| compound | space group | theory | remark | result |
|---|---|---|---|---|
| HoPd2Ge | Pnma | r2SCAN | - | colour CIELAB (L*) 78; colour CIELAB (a*) -2; colour CIELAB (b*) 6; colour CIELAB (C*) 6 |
| Pd5GeSi | P4/mmm | r2SCAN | - | nearest neighbours (Pd–Si) 2.43 Å; nearest neighbours (Pd–Ge) 2.77 Å |
| K2CaThSe4 | P2/m | r2SCAN+rVV10 shifted to the HSE06 gap | - | refractive index at long wavelengths 2.22; electronic permittivity 4.94; refractive index at 589 nm 2.35; birefringence at long wavelengths 0.118; birefringence at 589 nm 0.153; Abbe number 12 |
| DyI₂Cl | C2/m | r2SCAN+rVV10 | 4f levels left out | calculated band gap 3.20 eV |
| CuCeLi₂Cl₈ | P-1 | r2SCAN+rVV10 | - | calculated band gap 1.09 eV |
| PdIrGe₂ | Pmn2₁ | r2SCAN | - | colour CIELAB (L*) 76; colour CIELAB (a*) -1; colour CIELAB (b*) 0.00; colour CIELAB (C*) 1 |
| LiErSeS | R3m | r2SCAN | - | electron mass (in the ab plane) 0.42 m_e; electron mass (along c) 0.56 m_e |
| Au₈Ag₃Sr₃ | Immm | r2SCAN | - | volume 22.4 Å³ per atom |